MnCoNi6 [R-3m], at 4 GPa
functional: PBEsol
lattice constant a: 3.904 Å
lattice constant c: 19.11 Å
density: 9.203 g/cm³
mean distance to the nearest neighbour: 2.377 Å
shortest distance from Mn to its first shell of neighbours: 2.395 Å
longest distance from Mn to its first shell of neighbours: 2.395 Å

LiTi3O4 [Cmmm], at 10 GPa
functional: PBE+U
calculated band gap: 0.0 eV